| Formula | System | Method | Remark | Initial-state contribution to the indium 1s binding-energy shift, averaged over the 8 atoms bonded to 5 O and referenced to the average of all indium atoms [eV] | Initial-state contribution to the indium 1s binding-energy shift, averaged over the 4 atoms bonded to 6 O and referenced to the average of all indium atoms [eV] |
|---|---|---|---|---|---|
| amorphous In-Ga-Zn oxide (In:Ga:Zn = 1:4:1) | 12 In atoms, defect-free, quenched sample 3 | r²SCAN | not checked against measurements; a learned potential made the glass | 0.02 | -0.04 |